Calculations on La on Zr's site next to W on Hf's site in HfZrO4 [Pc] (polar orthorhombic phase, Hf and Zr in alternate (001) planes, charge +1, atom: O with 1 W at 1.84 Å, 1 Hf at 2.36 Å and 1 Zr at 2.39 Å, 1.8 Å from the defect) with PBEsol ΔSCF on r2SCAN geometries (remark: such values missed their lab check) yield an O 1s core-level shift relative to the same site in the perfect crystal of 1.04 eV and an O 1s XPS chemical shift vs. the mean of all oxygen sites in the defect-free crystal of 0.81 eV.

With HSE06 ΔSCF on r2SCAN+rVV10 geometries, we obtain for a C atom (in CH3; bonded to 3 H, and to Ga of the surface) of reacted AlMe2(OiPr) (split into C4H10AlO (on Ga and N) and CH3 (on Ga)) on clean (101̄0)-oriented GaN surface (θ = 1.01 nm⁻²) (remark: not checked against measurements; other products may be lower) a C 1s binding energy shift relative to C bonded to 3 H and Al in gas-phase AlMe2(OiPr) of -1.39 eV.

Calculations on Al(C₂H₅)₃* → Al(C₂H₅)₂* + C₂H₅* on the (111) face of Al₃Sc, Al/Sc-terminated, with 5.2 C₂H₅ nm⁻² preadsorbed (simulation cell of 1.16 nm² in the surface plane) with rev-vdW-DF2 (remark: this method missed its lab check on clean surfaces' barriers; the layer rearranges into a higher form than its reference, and a lower one may exist; it binds differently on the clean surface) yield a ΔE_TS relative to the clean surface (gas-phase reference for both) of 2.59 eV.

With r2SCAN, we obtain for a Zn atom (bonded to 4 O; 3.29 Å from the defect) at an O vacancy holding two H (charge +2; as one H on metal and a hydroxyl; the missing O was bonded to 2 In and 2 Zn; nearest metals Zn at 1.8 Å, In at 2.4 Å, In at 2.4 Å, Zn at 2.8 Å and Zn at 3.6 Å) in amorphous oxide of In and Zn in the atomic ratio 1:5 (remark: not checked against measurements; a learned potential made the glass; without the cell's charged background, about 0.2 eV higher per unit of positive charge; with the core hole its sign may differ) an initial-state contribution to the Zn 1s binding energy shift from the average over Zn atoms in the defect-free film of 0.28 eV and an initial-state zinc 1s core-electron binding energy minus that of the same atom without the defect of 0.06 eV.